Calculated properties

formula, case, method, a_iso(¹⁷O) [MHz], "axial component of the ¹⁷O hyperfine tensor, (A∥ − A_iso)/2 [MHz]", local spin population from Voronoi analysis [electrons]
sapphire (Al₂O₃), "Zn_Al-Y_Al associate, charge +1, spin 1, about C1 symmetry, nucleus: O with 2 Al at 1.89 to 1.91 Å, 1 Zn at 2.05 Å and 1 Y at 2.12 Å, 2.61 Å from the atom with the most spin", DD-PBE0 on HSE06 geometries, -32.6, -17.4, 0.221